First-principles data

[HSE] alpha-Si3N4, platinum interstitial defect (Pt_i) (remark: a lower state may be missing; this method missed its lab check on levels): zero phonon line (electron capture at charge +1) = 3.95 eV, relaxation energy (electron capture at charge +1) = 1.01 eV, mean phonon energy (electron capture at charge +1) = 67 meV, classical barrier to nonradiative capture (electron capture at charge +1) = 2.13 eV, emission peak if radiative (electron capture at charge +1) = 2.94 eV, emission width at 300 K (electron capture at charge +1) = 0.66 eV
[HSE] wurtzite AlN, manganese substituting for aluminum (Mn_Al) (remark: this method missed its lab check): highest stable charge = 2 e, lowest stable charge = -1 e
[PBEsol on r2SCAN geometries] an extra Ir atom in amorphous Al2O3, charge +3, Fermi level at mid-gap, mean over cells' lowest sites (remark: not checked against measurements; a learned potential made the glass; the glass settled further in some cells): solution energy (against bulk Ir) = 5.75 eV, solution energy (against a free Ir atom) = -2.62 eV
[r2SCAN+rVV10] glassy HfAl2O5, reaction Hf-O + H2O → Hf-OH + H-O of one molecule with one Hf-O bond, at one 2.23 Å bond picked as typical, with the attacked Hf bonded to 5 O, and the leaving O to 1 Al and 2 Hf at angles of 100° and 140° to the bond, in the product (remark: a learned potential made the glass; other bonds change too; the molecule falls apart with no barrier): Bader charge of the attacked Hf = 2.60 e, Bader charge of the leaving O = -1.46 e, Bader charge of the molecule's O = -1.33 e, Bader charge of the transferred H = 0.66 e
[r²SCAN] SiC (space group No. 186), Hf substituting for Si at the (0001) single Shockley-type stacking fault, (4,2) in Zhdanov notation,, 6H stacking, Zhdanov indices ordered towards the Si face, total charge 0 e: Bader charge of Hf (on the site nearest the fault plane) = 2.07 e, distance from Hf to its nearest atom (on the site nearest the fault plane) = 2.086 Å, Bader charge of Hf (far from the fault) = 2.10 e, distance from Hf to its nearest atom (far from the fault) = 2.091 Å, relaxation volume (far from the fault) = 10.1 Å³
[PBE0-D3(BJ)//ωB97X-D3(BJ)] gas-phase dissociative electron attachment e⁻ + Zr(OtBu)2 → Zr(OtBu) + OtBu⁻ (remark: not checked against measurements): thermochemical threshold energy at 0 K = 3.37 eV
[r2SCAN + transition-state theory with a kT/h prefactor] missing O atom near the interface of amorphous HfO2 with amorphous InGa3Zn2O8, 0.9 Å into the amorphous HfO2 from interface 2, total charge +2, reaction: H in the O vacancy + H on a nearby anion → the vacancy + H2 (remark: one path at one site in one model; not checked against measurements): log10 of the zero-point-corrected forward rate per second (at 125 °C) = -4.2, log10 of the zero-point-corrected forward rate per second (at 400 °C) = 3.0, log10 of the zero-point-corrected reverse rate per second (at 125 °C) = 8.5, log10 of the zero-point-corrected reverse rate per second (at 400 °C) = 10.5
[PBEsol on HSE06 geometries] wurtzite ZnO (space group P63mc), Co on Zn's site, charge +1, spin 2, about Cs symmetry, nucleus: O with 1 Co at 1.89 Å and 3 Zn at 2.02 to 2.03 Å, 1.89 Å from the atom with the most spin, mean of 3 alike (remark: not a gapped ground state in this method): isotropic ¹⁷O hyperfine coupling a = -12.7 MHz, axial ¹⁷O hyperfine coupling b (A∥ = a + 2b) = -3.28 MHz, net spin on the atom (in its Voronoi cell) = 0.217 electrons